{"formula": "low-temperature quartz SiO2(0001) with 9.7 F per nm²", "case": "etch step (*O)2SiF2 + Cl(g) → (*O)SiClF2 + *O• (Cl• breaking the Si-O back bond, from the Si side), 1.44 nm² slab cell", "xc": "HSE06-D3(BJ)//r2SCAN+rVV10 with a CCSD(T) cluster correction", "remark": "not checked against measurements; without the halogen atom's spin-orbit coupling", "reactant adsorption energy before reaction (negative means binding) [eV]": -0.14, "E(product) − E(separated reactants) [eV]": 1.47}
{"formula": "2×1-reconstructed Ge(100) with each dimer atom terminated by one H", "case": "reaction Ge-H* + MgCp2 → Ge-C5H5* + MgH(C5H5) (ligand's swap with surface hydrogen), in-plane supercell area 1.28 nm²", "xc": "HSE06-D3(BJ)//r2SCAN+rVV10", "remark": "not checked against measurements", "reactant adsorption energy (negative if bound) [eV]": -0.66, "E(separated products) − E(separated reactants) [eV]": 1.17, "E_rxn at the most stable site found (separated products vs. separated reactants) [eV]": 1.09, "E(adsorbed products) − E(separated reactants), before desorption [eV]": 0.57, "desorption energy of the gas-phase product [eV]": 0.59}
{"formula": "Si(100)-(2×1), with one I on each dimer atom", "case": "etch step (*Si)2(*SiI)SiI + I(g) → Si-I-Si, with the radical bridging the two atoms whose bond has parted (I• breaking the Si-Si back bond), 1.18 nm² cell", "xc": "HSE06-D3(BJ)//r2SCAN+rVV10", "remark": "not checked against measurements; includes the strain of a crowded layer; without the halogen atom's spin-orbit coupling", "reactant adsorption energy before reaction (negative means binding) [eV]": -0.55}
{"formula": "Si0.5Ge0.5(100)-(2×1), with one F on each dimer atom", "case": "etch step (*Si)SiF3 + F2(g) → *SiF + SiF4(g) (F2 breaking the last Si-Si back bond; once the site has reacted with 2 F2), at a site where one Si atom starts bonded to F at 1.56, F at 1.59, F at 1.60, Si at 2.34 Å, 1.22 nm² cell", "xc": "ωB97M-V//r2SCAN+rVV10", "remark": "not checked against measurements; one random arrangement of the alloy", "reactant adsorption energy before reaction (negative means binding) [eV]": -0.15}
{"formula": "β-Si3N4(0001) with 6.0 NH2 and 6.0 NH per nm²", "case": "reaction N-H* + InCp → N-In* + CpH (first ligand exchange), 1.50 nm² cell", "xc": "r2SCAN+rVV10", "remark": "not checked against measurements", "E_ads before reaction (negative = bound) [eV]": -0.43, "net energy change from isolated reactants to isolated products [eV]": 0.93, "ΔE from infinitely separated reactants to infinitely separated products for the best of the sites tested [eV]": 0.79, "energy of reaction with all products still adsorbed, relative to the isolated reactants [eV]": 0.46, "E_des of the gas-phase product [eV]": 0.47}
{"formula": "clean (110) surface of InAs", "case": "reaction ZnEt2 → ZnEt* + Et* (dissociative adsorption), in-plane supercell area 1.57 nm²", "xc": "HSE06-D3(BJ)//r2SCAN+rVV10", "remark": "not checked against measurements", "reactant adsorption energy (negative if bound) [eV]": -1.13, "energy of the product relative to the separated reactants [eV]": -1.43, "energy of the product at the best site found, relative to the separated reactants [eV]": -1.53}
{"formula": "clean (110)-oriented GaAs surface", "case": "reaction Ga(CH3)3(g) → Ga(CH3)2* + CH3* (dissociative adsorption; Ga(CH3)2 goes to the As atom and CH3 to the Ga atom) at two bonded surface atoms (bare Ga and bare As), in-plane supercell area 1.35 nm²", "xc": "r2SCAN+rVV10", "remark": "not checked against measurements", "reactant adsorption energy (negative if bound) [eV]": -0.98}
{"formula": "hydroxylated α-Al2O3(0001), with 15.3 bridging OH per nm²", "case": "reaction O-BCl2* + H2O → O-BCl(OH)* + HCl (co-reactant's ligand exchange; following O-H* + BCl3 → O-BCl2* + HCl; the grafted B is bonded to one O of the surface), A_cell = 1.37 nm²", "xc": "r2SCAN+rVV10", "remark": "not checked against measurements", "E_ads before reaction (negative = bound) [eV]": -0.72, "net energy change from isolated reactants to isolated products [eV]": -0.65, "ΔE from infinitely separated reactants to infinitely separated products for the best of the sites tested [eV]": -0.74, "energy of reaction with all products still adsorbed, relative to the isolated reactants [eV]": -1.13, "E_des of the gas-phase product [eV]": 0.48}
{"formula": "clean GaSb(110)", "case": "reaction PH2C(CH3)3(g) → PHC(CH3)3* + H* (dissociative adsorption; PHC(CH3)3 goes to the Ga atom and H to the Sb atom) at two bonded surface atoms (bare Ga and bare Sb), 1.58 nm² cell", "xc": "HSE06-D3(BJ)//r2SCAN+rVV10", "remark": "not checked against measurements", "reactant adsorption energy (negative if bound) [eV]": -1.42, "energy of the product relative to the separated reactants [eV]": -0.49}
{"formula": "clean wurtzite ZnO(10-10) surface", "case": "reaction Ti(OiPr)4 → Ti(OiPr)3* + OiPr* (dissociative adsorption), in-plane supercell area 1.34 nm²", "xc": "HSE06-D3(BJ)//r2SCAN+rVV10", "remark": "not checked against measurements", "reactant adsorption energy (negative if bound) [eV]": -3.77, "energy of the product relative to the separated reactants [eV]": -2.93, "energy of the product at the best site found, relative to the separated reactants [eV]": -3.50}
{"formula": "fluorinated bixbyite In2O3(111) with 3.4 F/nm²", "case": "ligand transfer F* + GaCl3 → Cl* + GaFCl2, which hands Cl to a top In atom (originally bonded to 3 O and 3 F), 1.78 nm² slab cell", "xc": "r2SCAN+rVV10", "remark": "not checked against measurements; the reagent may bind far more strongly at the surface's O", "reactant adsorption energy before reaction (negative means binding) [eV]": -2.20}
{"formula": "SiC (4H polytype, (000-1) surface, each top C singly H-terminated)", "case": "etch step H2O2(g) → H2O (near the surface, with no covalent bond to it) + O (on the site's neighbour Si and a further C), with the surface's Si-C parted (the first reaction of H2O2 near the C-Si back bond of (*Si)3CH), A_cell = 0.98 nm²", "xc": "HSE06-D3(BJ)//r2SCAN+rVV10 with a ωB97M-V cluster correction", "remark": "not checked against measurements; on the hexagonally stacked one of this polytype's two terraces", "E_ads of the reactant (negative if bound) [eV]": -0.24, "E(product) − E(separated reactants) [eV]": -2.28}